DFT results

compound & system & method & remark & hydrogen-to-deuterium isotope effect on the forward reaction rate at 125 °C & hydrogen-to-deuterium isotope effect on the forward reaction rate at 400 °C \\
\hline
O-vacancy defect near the interface of an amorphous HfO2 film on amorphous SiO2 (model #2) & 1.2 Å into the amorphous SiO2 from interface 1, total charge 0, reaction: Si-Si + H2 → Si-H + H-Si & r2SCAN + harmonic transition-state theory & one path at one site in one model; an end point may not be fully relaxed; may include a change elsewhere in the stack; only H's modes are counted; no tunnelling; not checked against measurements & 1.5 & 1.8 \\